Calculated properties

crystal, symmetry, case, method, remark, ΔE_f [eV]
Y2ZrZn3, P-3m1, "neutral antisite Zr on the Y sublattice, 36-atom cell, from the pure elements", r2SCAN+SOC, -, 0.18
Ga3Al3N5P, Pm, "neutral vacant N site (site 4 of 5), 24-atom cell, from the pure elements", MACE-MPA-0 (machine-learned potential), -, 3.03
Ni9Ge2As, P4/mmm, "neutral antisite Ge on the Ni sublattice (site 4 of 4), 48-atom cell, from the pure elements", GGA-PBEsol, -, 1.31
MgSc2CSb, P4/mmm, "neutral Mg-on-Sc antisite, 30-atom cell, from the pure elements", MS-PBEl, doubtful: it includes the strain energy of another functional's geometry, 0.83
CsLiSeO4, F-43m, "neutral vacant Li site, 56-atom cell, from the pure elements", GGA-PBEsol, -, 5.16
Y2ZnIn, Fm-3m, "neutral vacant Y site, 32-atom cell, from the pure elements", r2SCAN meta-GGA, -, 2.07
LaHfP2, R-3m, "neutral B interstitial, 28-atom cell, from the pure elements", MACE-MPA-0 (machine-learned potential), -, 1.92
RhNi3Se8, P-3m1, "neutral vacant Se site (next to 2 Ni and 1 Rh), 36-atom cell, from the pure elements", rVV10, -, 1.24
CaB2S4, Cc, "neutral vacant S site (site 2 of 4), 42-atom cell, from the pure elements", MACE-MPA-0 (machine-learned potential), -, 3.08
In4ClI3, Cmmm, "neutral In vacancy (next to 2 Cl and 4 I), 32-atom cell, from the pure elements", r2SCAN+rVV10, doubtful: the cell's symmetry or starting geometry may have kept it from a lower structure, 0.54
ZrNbGe2Sb2, P4mm, "neutral antisite Nb on the Zr sublattice, 24-atom cell, from the pure elements", GGA-PBEsol, -, 0.88
NaGeP, P6_3mc, "neutral vacant P site, 24-atom cell, from the pure elements", PET-OMat-S (machine-learned potential), -, 1.40
LaAuO3, P2_1/m, "neutral Cu interstitial, 30-atom cell, from the pure elements", BLYP, doubtful: it includes the strain energy of another functional's geometry, 2.10
Mg4Pt5Sn6, Cm, "neutral Pt vacancy (site 1 of 5), 45-atom cell, from the pure elements", GGA-PBEsol, -, 2.09
InGaAsSb, P1, "neutral antisite As on the Ga sublattice (next to 3 As and 1 Sb), 32-atom cell, from the pure elements", r2SCAN meta-GGA, -, 1.66
Ba2ZrTiO6, Fm-3m, "neutral Ba-on-Ti antisite, 40-atom cell, from the pure elements", r2SCAN+SOC, doubtful: it includes the strain energy of another functional's geometry, 10.54
BaPdGa6, P4/mmm, "neutral vacant Ga site (next to 5 Ga), 32-atom cell, from the pure elements", SOGGA11, doubtful: it includes the strain energy of another functional's geometry, 1.26
CdZnGeO4, I2_12_12_1, "neutral Ge interstitial, 28-atom cell, from the pure elements", vdW-DF-cx, doubtful: it includes the strain energy of another functional's geometry, 2.46
Zn3In2Ge3N8, Pm, "neutral vacant N site (site 6 of 8), 32-atom cell, from the pure elements", MACE-MPA-0 (machine-learned potential), -, 1.17
Pt5SSe4Te5, P3m1, "neutral vacant Se site (site 2 of 4), 45-atom cell, from the pure elements", optB88-vdW, doubtful: it includes the strain energy of another functional's geometry, 1.34
In2Ga2PSb3, Cm, "neutral vacant In site (site 3 of 4), 48-atom cell, from the pure elements", PET-MAD-S 1.6 (machine-learned potential), -, 1.92
Pb4S3Te, Cm, "neutral S vacancy (4-fold site), 32-atom cell, from the pure elements", rVV10, -, 2.39
Co2AlSi, Fm-3m, "neutral antisite Si on the Co sublattice, 32-atom cell, from the pure elements", r2SCAN meta-GGA, -, 3.07
Ca2PbI6, P-31m, "neutral I interstitial, 27-atom cell, from the pure elements", HSE06+D3(BJ), doubtful: it includes the strain energy of another functional's geometry, 1.29
V6RuPd, Pm-3, "neutral antisite Ru on the vanadium sublattice, 32-atom cell, from the pure elements", HSE06 hybrid DFT, doubtful: it includes the strain energy of another functional's geometry, 0.06
HfTi3Cu2, P4mm, "neutral Hf-on-Cu antisite (13-fold site), 24-atom cell, from the pure elements", r2SCAN meta-GGA, -, 2.11
Ga4B2As5Sb, P3m1, "neutral vacant As site (site 1 of 5), 36-atom cell, from the pure elements", r2SCAN meta-GGA, -, 3.82
SrCaMgPAs, Cmc2_1, "neutral vacant As site, 60-atom cell, from the pure elements", r2SCAN+rVV10, -, 4.57
Hf3Ge, P1, "neutral Ge interstitial, 32-atom cell, Ge-rich", GGA-PBEsol, -, 1.03
HfRhPtZn, I-4m2, "neutral antisite Pt on the Zn sublattice, 32-atom cell, from the pure elements", r2SCAN+SOC, doubtful: it includes the strain energy of another functional's geometry, -0.10
W4Ni9, R-3m, "neutral W vacancy (16-fold site), 52-atom cell, Ni-rich", MACE-MPA-0 (machine-learned potential), -, 2.73
Y3AgIn5, P31m, "neutral vacant Y site, 27-atom cell, from the pure elements", PET-MAD-S 1.6 (machine-learned potential), -, 2.74